Simulation summary

Within PBEsol, ZrAg5 [Cmmm] is found to have an E_form of 0.0 eV atom⁻¹.

anticotunnite Li2O was studied in PBEsol, where its E_form equals -1.8 eV atom⁻¹. Measurements on Li2O (fluorite type, Fm-3m) find a formation enthalpy of -142.4 kcal/mol (298 K).

Within LDA, Sn3Ge3Se4Te2 [Cm] (remark: doubtful: it includes the strain energy of another functional's geometry) is found to have an E_form of -0.3 eV atom⁻¹.

Within SevenNet-0 (machine-learned potential), In2Te3 [P21/m] is found to have an E_form of -0.3 eV atom⁻¹. In the lab, In2Te3 (F-43m) shows a formation enthalpy of -47.4 kcal/mol (298 K, combustion calorimetry).

Within r2SCAN+D3(BJ), In2SnGeTe6 [P31m] is found to have an E_form of -0.3 eV atom⁻¹.

Co4Rh [I4/m] was studied in LDA (remark: doubtful: it includes the strain energy of another functional's geometry), where its E_form equals 0.1 eV atom⁻¹.

Within PBEsol, NaCd2AlSe3S [Cm] is found to have an E_form of -0.8 eV atom⁻¹.

Within BLYP, BaSr2CdTe4 [Cmmm] is found to have an E_form of -1.4 eV atom⁻¹.

Within optB88-vdW, Mo8CrW [P-1] (remark: doubtful: it includes the strain energy of another functional's geometry) is found to have an E_form of 0.0 eV atom⁻¹.

Within HSE06, SrAuZn3 [I4mm] is found to have an E_form of -0.4 eV atom⁻¹.

La2CuGa [Pmm2] was studied in PET-OMat-S (machine-learned potential), where its E_form equals -0.4 eV atom⁻¹.

TaNbPt2 [C2/m] was studied in mBEEF (remark: doubtful: it includes the strain energy of another functional's geometry), where its E_form equals -0.7 eV atom⁻¹.

MgCrO4 [I41/amd] was studied in mBEEF (remark: doubtful: it includes the strain energy of another functional's geometry), where its E_form equals -2.2 eV atom⁻¹. In experiments on MgCrO4 (phase not stated), the formation enthalpy is -1342.8 kJ/mol (298 K).

Within PBEsol, Cs3Nb2BiO9 [P-3m1] is found to have an E_form of -1.9 eV atom⁻¹.

Within MACE-MPA-0 (machine-learned potential), Ti2Se [P63/mmc] is found to have an E_form of -0.7 eV atom⁻¹.

Within r2SCAN, RuCuAl2 [Cmme] is found to have an E_form of -0.5 eV atom⁻¹.

Cd3Zn3S5Se [P3m1] was studied in LDA (remark: doubtful: it includes the strain energy of another functional's geometry), where its E_form equals -0.7 eV atom⁻¹.

Sc3AlN [Cmmm] was studied in MACE-MPA-0 (machine-learned potential), where its E_form equals -1.0 eV atom⁻¹.

MoRuSi [I4mm] was studied in PBEsol, where its E_form equals -0.4 eV atom⁻¹.

BaLaAg2Sb2 [P-3m1] was studied in PBEsol, where its E_form equals -0.8 eV atom⁻¹.

CaBi2HfO6 [R3] was studied in PBEsol, where its E_form equals -2.3 eV atom⁻¹.

TiNi2Ge [P63/mmc] was studied in LAK (remark: doubtful: it includes the strain energy of another functional's geometry), where its E_form equals -0.4 eV atom⁻¹.

Within OFR2, Ni2CuIn [P4/mmm] is found to have an E_form of -0.1 eV atom⁻¹.

Within r2SCAN+D3(BJ), VZr2Se5S [Cm] is found to have an E_form of -1.3 eV atom⁻¹.

Within r2SCAN+D3(BJ), MgGa2Se4 [P-42m] is found to have an E_form of -0.9 eV atom⁻¹.

Within LDA, CuC2As3 [Cmcm] is found to have an E_form of 1.0 eV atom⁻¹.

IrSi2 [Fm-3m] was studied in HSE06, where its E_form equals -0.6 eV atom⁻¹.

Li2Ga2STe3 [C2] was studied in MACE-MPA-0 (machine-learned potential), where its E_form equals -0.7 eV atom⁻¹.

MgTi4SnC2 [P-6m2] was studied in mBEEF, where its E_form equals -0.7 eV atom⁻¹.

Ni2GaZn [P63/mmc] was studied in vdW-DF2, where its E_form equals -0.2 eV atom⁻¹.

V5Ni [P2/m] was studied in r2SCAN+rVV10, where its E_form equals -0.1 eV atom⁻¹.

Within r2SCAN+SOC, InAl4SbAs4 [Imm2] is found to have an E_form of -0.5 eV atom⁻¹.